compound, symmetry, system, method, remark, result
indium sulfide InS, -, "two-dimensional structure, uniaxial strain εxx = +3%, x ∥ shortest lattice vector", GGA-PBEsol, -, elastic strain energy 4.745 meV atom⁻¹; uniaxial membrane stress (negative in compression) 1.575 N/m
SiGe, Pmma, "+2.4% biaxial strain in the (100) plane, other dimensions held", Tersoff (force field), -, elastic strain energy 15.30 meV atom⁻¹; mean in-plane stress σ∥ (positive = tensile) 4.552 GPa
trigonal WSTe, "P-3m1, no. 164", -1.5% equibiaxial strain in (0001), DFT-LDA, -, elastic strain energy 7.168 meV atom⁻¹; mean in-plane stress σ∥ (positive = tensile) -3.739 GPa
orthorhombic aluminum gallium nitride AlGa2N3, "Cmc2_1, no. 36", +3.6% [010] uniaxial strain, GGA-PBEsol, -, "elastic strain energy 12.92 meV atom⁻¹; σ (uniaxial, tension positive) 10.59 GPa"
monoclinic Sn4SSeTe2, "Pm, no. 6", -0.8% equibiaxial strain in (001), r²SCAN, -, elastic strain energy 0.535 meV atom⁻¹; mean in-plane stress σ∥ (positive = tensile) -0.339 GPa
CsCl-type CsI, "Pm-3m, no. 221", -3.6% equibiaxial strain in (110), SCAN, -, elastic strain energy 11.99 meV atom⁻¹; mean in-plane stress σ∥ (positive = tensile) -1.199 GPa
α-Ge3N4, -, -0.75% [1-100] uniaxial strain, GGA-PBEsol, -, "elastic strain energy 0.551 meV atom⁻¹; σ (uniaxial, tension positive) -1.796 GPa"
TiTaAl6, Cmmm, "+3% biaxial strain in the (001) plane, other dimensions held", EAM (force field), -, elastic strain energy 13.23 meV atom⁻¹; mean in-plane stress σ∥ (positive = tensile) 3.116 GPa
wurtzite GaAs, "P6_3mc, no. 186", "uniaxial ε_[0001] = +3.6%, ε⊥ = 0", MACE-MPA-0 (machine-learned potential), -, "elastic strain energy 12.04 meV atom⁻¹; σ (uniaxial, tension positive) 4.286 GPa"
orthorhombic lead titanium oxide PbTiO4, "Cmmm, no. 65", -1.2% equibiaxial strain in (001), PET-MAD-S 1.6 (machine-learned potential), -, elastic strain energy 2.988 meV atom⁻¹; mean in-plane stress σ∥ (positive = tensile) -3.312 GPa
Cu15Al4, P4/mmm, -1% biaxial strain in the (001) plane, PET-MAD-S 1.6 (machine-learned potential), -, elastic strain energy 0.927 meV atom⁻¹; mean in-plane stress σ∥ (positive = tensile) -1.244 GPa
anatase TiO2, "I4_1/amd, no. 141", "uniaxial ε_[001] = +2.4%, ε⊥ = 0", Buckingham (force field), -, "elastic strain energy 4.106 meV atom⁻¹; σ (uniaxial, tension positive) 4.770 GPa"
Cs2AgSbI6, P4/mmm, +3.6% biaxial strain in the (100) plane, WC, doubtful, elastic strain energy 12.14 meV atom⁻¹
monoclinic hafnium titanium silicide HfTiSi2, "P2_1/m, no. 11", "+3.38% shear, axes [010] and [100]", CHGNet 0.3.0 (machine-learned potential), -, elastic strain energy 2.360 meV atom⁻¹; τ_shear 1.352 GPa
δ-SnAu, "P6_3/mmc, no. 194", +2% [11-20] uniaxial strain, r²SCAN, doubtful, elastic strain energy 0.540 meV atom⁻¹
hexagonal YLaBr3Cl3, "P-6, no. 174", +2.25% equibiaxial strain in (0001), GGA-PBE, -, elastic strain energy 1.028 meV atom⁻¹; mean in-plane stress σ∥ (positive = tensile) 0.294 GPa